We ran PBEsol ΔSCF on r2SCAN+rVV10 geometries on a surface Ru atom (bonded to 9 Ru, and to W of the adsorbate; 0.1 Å above the adsorbate-free surface's top heavy atom; one of 2 alike) beside the adsorbed product of the step WF4* → WF3* + F* (earlier: WF6 dissociates at its bond to F, then the fragment gives F to the face) on pristine ruthenium (0001) substrate (adsorption density 0.99 nm⁻²) (remark: its lab check passed, but had no case like this; the product may have lower forms) and found that its Ru 3d5/2 core-level binding energy (CLBE, Fermi-level reference, aligned to one measured peak) is 279.70 eV and its Ru 3d5/2 binding energy shift relative to the substrate peak is -0.30 eV. We ran PBEsol ΔSCF on r2SCAN+rVV10 geometries on a surface Ru atom (bonded to 6 Al and 4 Ru, and to O of the adsorbate; level with the adsorbate-free surface's top heavy atom) beside intact adsorbed EtCOOH on clean RuAl(110) slab (adsorption density 1.00 nm⁻²) (remark: its lab check passed, but had no case like this; its calibration, in a metal, may not carry over) and found that its Ru 3d5/2 core-level binding energy (CLBE, Fermi-level reference, aligned to one measured peak) is 278.70 eV. When a Ru atom (in O3Ru; bonded to 3 O, and to Pt of the surface) of the adsorbed product of the step RuO4 → RuO3* + O* on pristine platinum (111) substrate (adsorption density 0.94 nm⁻²) is calculated with r2SCAN ΔSCF on r2SCAN+rVV10 geometries (remark: its lab check passed, but had no case like this; the program warned about the relaxation's electronic state; its calibration, in a metal, may not carry over; the product may have lower forms; less sure for a transition metal in a compound), the Ru 3d5/2 core-level binding energy (CLBE, Fermi-level reference, aligned to one measured peak) is 282.27 eV. We ran r2SCAN ΔSCF on r2SCAN+rVV10 geometries on a Ru atom (bonded to 9 C, and to Si of the surface) of intact adsorbed RuCp2 on clean (100) surface of silicon with p(2×2) ordering of buckled dimers (adsorption density 0.85 nm⁻²) (remark: its lab check passed, but had no case like this; partly dissociated, with a bond stretched by over 18%; its calibration, in a metal, may not carry over; less sure for a transition metal in a compound) and found that its Ru 3d5/2 BE (vs. E_vac of the adsorbate-free surface, one-point calibration to experiment) is 285.81 eV.